We ran r2SCAN meta-GGA on CdCr2Te4 (cadmium chromium telluride) in Fd-3m, #227 and found that its bulk modulus is 54 GPa.